* hydroxylated (-111) face of monoclinic-phase HfO2 with singly coordinated OH at 2.3 nm⁻² and bridging OH at 2.3 nm⁻², band of the Ta-Cl stretch of Cl bonded to Ta (one mode per cell) at the reacting site after the step O-H* + TaCl5 → O-TaCl4* + HCl, 1.3 nm² surface cell: PBEsol (remark: the product may have lower forms) mean bond length ⟨r⟩ of the stretching bonds 2.323 angstrom
* unsupported 6-cation-layer (100) slab cleaved from ferroelectric o-Hf0.5Zr0.5O2 (Pca21), polar c axis, alternate Hf and Zr layers, 1 × 2 in-plane cell, bare surfaces, 1 Ca-for-Hf substitution and 1 O vacancy per 51 Å² cell, dopants in the outermost cation plane at the face that had the lower vacuum level before doping: r²SCAN on r²SCAN+rVV10 geometries (remark: the same calculation in r2SCAN+rVV10 missed its lab check; the doped film is only metastable with the dopants in the middle; includes a rearrangement of a face with the dopants in the middle) Ca segregation energy from the middle of the slab, negative values favourable -1.308 eV per Ca
* the aqueous oxidation of the Ge-Si bond of GeH(OH)2-SiH3 (a cluster model of SiGe) by H2O2 with HF, 3 further explicit waters, etchant at 1 mol/L, its parts already together, multistep oxidation: ωB97M-V/SMD//B3LYP-D4 (remark: this method missed its lab check) relative Gibbs energy of the pre-reactive complex (25 °C, separated reactants as zero) 11.9 kJ mol⁻¹, Gibbs energy of the first transition state relative to the separated reactants (Si-F forms, Ge-Si breaks and 4 H transfers, 25 °C) 49.1 kJ/mol, Gibbs energy of the first intermediate relative to the separated reactants (with the bond broken and nothing in its place, 25 °C) 0.9 kJ/mol, free energy of INT2 (bond broken, no replacement group bound) with respect to the isolated reactants at 25 °C -6.0 kJ mol⁻¹, relative free energy of TS3 (2 H transfers, 25 °C, isolated reactants = 0) 7.5 kJ mol⁻¹, G(Int3) − G(separated reactants), bond broken, nothing in its place, 25 °C -2.7 kJ mol⁻¹
* a-In-Zn-O (cation ratio In:Zn = 1:3), O atom (bonded to 2 In and 2 Zn; 3.19 Å from the defect) at an O vacancy (charge 0; the missing O was bonded to 1 In and 3 Zn; nearest metals Zn at 1.6 Å, Zn at 1.8 Å, Zn at 1.8 Å, In at 2.6 Å and Zn at 3.1 Å): r2SCAN (remark: such values missed their lab check; a learned potential made the glass) ¹⁷O QCC (C_Q) -1.95 MHz, asymmetry parameter η of the electric field gradient tensor 0.55
* surface reaction CH3CHCHC_ads → CH2CHCHC_ads + H_ads on single-crystal Rh(100): rev-vdW-DF2 (remark: not checked against measurements) energy of reaction with all species adsorbed separately -0.19 eV
* one Ag atom incorporated in the a-SiC:H network with 42% H, midgap Fermi level: HSE06 on r²SCAN geometries (remark: not checked against measurements; the glass is a bond-switching model; no lower charge was tried) charge state with the lowest formation energy 0.00 e
* α-cristobalite SiO2(101) with a single-silanol density of 4.9 nm⁻², band of the umbrella of CH3 bonded to C (mixed with the wag of CH2 bonded to C and N; 2 modes per cell) at the reacting site after the step O-H* + SiMe3(NEt2) → O-SiMe2(NEt2)* + CH4, 1.6 nm² surface cell: PBEsol (remark: not checked against measurements; the product may have lower forms; rough, from few k-points) in-plane infrared intensity Ix + Iy per cell 2.0 km/mol
* rutile TiO2, Ti-site Pt, charge +1, spin 1/2, about C1 symmetry, nucleus: O with 2 Ti at 1.94 to 2.02 Å and 1 Pt at 1.97 Å, 2.76 Å from the atom with the most spin: HSE06 smallest-magnitude principal value of the ¹⁷O hyperfine tensor 3.34 MHz, intermediate-magnitude principal value of the ¹⁷O hyperfine tensor 3.77 MHz, ¹⁷O principal hyperfine coupling constant (largest in magnitude) -6.92 MHz, core contribution to the ¹⁷O Fermi contact term 2.33 MHz
* niobium (110) surface, bare before adsorption, with 4.3 × 10¹⁴ I atoms/cm² adsorbed, reaction I(g) → I(surface), 0.92 nm² supercell: RPBE//r²SCAN+rVV10 (remark: r2SCAN+rVV10 missed its lab check) mean energy change of the reaction on going from zero to this coverage -3.34 eV
* ordered Hf0.5Zr0.5O2 [No. 7], Hf-site Fe, polar orthorhombic phase, Hf and Zr in alternate (001) planes, charge +1, spin 5/2, about C1 symmetry, nucleus: Fe with 6 O at 1.86 to 2.16 Å, part of the defect and with the most spin: DD-PBE0 on HSE06 geometries (remark: transition-metal guests' couplings missed their lab check; a lower, rearranged state exists; the orbital term is left out, and may be large) isotropic component of the ⁵⁷Fe A tensor -11.8 MHz, anisotropic ⁵⁷Fe hyperfine coupling constant b (A∥ = a + 2b) 2.54 MHz
* a-In-Ga-O (cation ratio In:Ga = 1:2), O atom (bonded to 2 Ga at 1.77 to 1.78 Å), defect-free, melt-quenched sample 8: LAK on r²SCAN geometries (remark: such values missed their lab check; a learned potential made the glass; the sign means little, as η is near 1) ¹⁷O QCC (C_Q) -4.75 MHz
* TiTaN2 [I41/amd], Si on Ti's site, an ordered alloy: r2SCAN (remark: not checked against measurements) Si impurity formation energy, referenced to bulk Si and bulk Ti 3.62 eV
* InP, P-site O complexed with In-site Si, charge +2, Cs symmetry, further mode above the host's phonon bands: the highest of 2 calculated, largest on a P with 4 In as neighbours: r2SCAN (remark: the defect has a further local mode, which wasn't calculated) ω_harm 354 1/cm
* P21/c-ZrO2, -1% biaxial strain relative to the polar phase's (011) plane, lowest-energy orientation for this phase: r2SCAN (remark: not checked against measurements) ΔE vs. polar Pca21 film 1.5 meV per formula unit
* amorphous-phase In2O3, In atom (bonded to 6 O; 3.44 Å from the defect) at an O vacancy with one H 2.8 Å away (charge -1; as H on metal; the missing O was bonded to 4 In; the metals nearest to the vacant site are In at 1.8 Å, In at 2.1 Å, In at 2.1 Å, In at 2.6 Å and In at 3.7 Å): LAK on r²SCAN geometries (remark: such values missed their lab check, which had only other elements; a learned potential made the glass; it may ionize in a larger cell; metals trap two of the electrons, and in HSE06 such forms are almost never as stable as charge +1) ¹¹⁵In nuclear quadrupole coupling constant (C_Q) 181 MHz
* Ir [No. 225], Ta randomly substituted for Ir, N_defects/N_sites = 5.8/100: LDA on PBEsol geometries N(EF) 0.85 states/(eV atom)
* Si3H8* dissociation into SiH3SiHSiH3* and H* on Si-terminated NbSi2(10-12) with 5.2 preadsorbed I atoms per nm², supercell area of 1.53 nm²: rev-vdW-DF2 (remark: the layer rearranges into a higher form than its reference, and a lower one may exist) length of the breaking Si-H bond in the transition state 1.85 angstrom, ν_imag of the transition state (magnitude, slab frozen) 340 1/cm, Bader charge on the adsorbate in the transition state (net) -0.32 e, ΔZPE‡ (forward) -0.05 eV
* an O vacancy near the interface of HfO2 on Ga-terminated GaAs(001), 4.4 Å into the amorphous HfO2 from interface 2, the lower cation-terminated (001) face of GaAs against HfO2, at a site bonded to 3 Hf: HISS (remark: one site in one model; one charge is only metastable; a lower structure may be missing; the same calculation in HSE06 missed its lab check) +2/+1 trap level above the GaAs valence band edge 1.77 eV
* interstitial O in the Si2N2O/Si(001) interface region, 0.3 Å from interface 2 into the Si, q = 0: bonded to 2 Si, q = -2: bonded to 2 Si: HSE06 (remark: one site in one model; a metastable level; its rebonding leaves an atom further out short of a bond; the defect moves or rebonds away from this site; this method missed its lab check; includes rebonding) vertical charge transition level above the Si VBM (charge -1 → -2) 0.81 eV, ionic relaxation energy in charge state -2 after a vertical transition from charge state -1 0.37 eV, ΔQ between the relaxed geometries of charge states -1 and -2 2.2 amu^½ Å
* the reaction SiH4* + Cl* → SiH3* + HCl* on Ru(0001) precovered with 5.9 Cl per nm², 1.02 nm² cell: rev-vdW-DF2 length of the breaking Si-H bond in the transition state 3.31 angstrom, d(H–Cl) at the transition state for the incipient bond 1.31 angstrom, ν_imag of the transition state (magnitude, slab frozen) 249 1/cm, Bader charge on the adsorbate in the transition state (net) 0.26 e
* zinc-blende GaP [F-43m], Cd on Ga's site next to N on P's site, charge -1, atom: N with 3 Ga at 1.99 Å and 1 Cd at 2.31 Å, part of the defect: HSE06 ΔSCF on r²SCAN geometries (remark: such values missed their lab check; one k-point can split like atoms by about 0.3 eV) N 1s binding energy minus that of nitrogen substituting for phosphorus in charge state 0 -0.84 eV
* RuSi [No. 221], vacancy-mediated Ag diffusion, Si-substitutional, in a pair with V_Si, rich limits at Δμi = 0 or zero vacancy formation energy, whichever is reached first, without other compounds: PBEsol on r²SCAN geometries (remark: the same calculation in r2SCAN missed its lab check; may not be converged with the cell's size; diffusion in real samples may be far faster) Ru-rich activation energy for diffusion via equilibrium vacancies 2.71 eV, Si-rich activation energy for diffusion via equilibrium vacancies 3.63 eV
* zinc interfacial diffusion at the coincidence-lattice interface of Cu(111) against N-terminated WC-type TaN(0001), periodic interface cell with 4:3 surface cells, 30° between the lattices, TaN strain -0.6% × -0.6%: RPBE (remark: the same calculation in r2SCAN missed its lab check; an idealized interface) diffusion activation energy along [-101], including any defect formation 0.56 eV, diffusion activation energy along [1-21], including any defect formation 0.56 eV, activation energy in the easiest direction minus the bulk value -1.08 eV, Qgb,min − Q_bulk + E_seg -1.14 eV
* Al7BN8 [Cm], Ru on Al's site, an ordered alloy, on the 4b site with 4 N neighbours at a mean 1.90 Å: HSE06 distance between Ru and its nearest neighbor N in the -3 charge state 2.09 angstrom, Ru off-site displacement, q = -3 0.50 angstrom